Computed values

We ran r²SCAN ΔSCF on r²SCAN+rVV10 geometries on a Sn atom (in ClHOSn; bonded to O and Cl, and to 2 O of the surface) of the adsorbed product of the step O-SnCl3* + H2O → O-SnCl2(OH)* + HCl (earlier: SnCl4 binds at O-H and loses Cl as HCl) on (0001)-oriented wurtzite-phase ZnO, surface-hydroxylated to 5.6 bridging OH groups/nm² (coverage 0.92 per nm²) (remark: its lab check passed, but had no case like this; the slab has an unscreened polarization field; the slab's own field lowers the top's lines by roughly 0.2 eV against the substrate's; its calibration, in a metal, may not carry over; the product may have lower forms; less sure, as electrons probably drifted into a level that the hole pulls down) and found that its core-level Sn 3d5/2 binding energy (from the vacuum level of the adsorbate-free surface, calibrated to one measured line) is 490.01 eV. When a Sn atom (bonded to 2 N, and to Al of the surface) of intact adsorbed Sn(NMe2)4 on bare Al(111) (coverage 0.91 per nm²) is calculated with RPBE ΔSCF on r²SCAN+rVV10 geometries (remark: its lab check passed, but had no case like this; partly dissociated, with a bond stretched by over 18%; its calibration, in a metal, may not carry over; at best metastable, as a reacted form is lower), the core-level Sn 3d5/2 binding energy (from the Fermi level, calibrated to one measured line) is 485.28 eV.